DFT results

We ran r2SCAN+rVV10 on LaY2ScSe6 (R3) and found that its mean Bader charge (La) is 1.88 e, its mean Bader charge (Y) is 1.98 e, its mean Bader charge (Sc) is 1.84 e and its mean Bader charge (Se) is -1.28 e.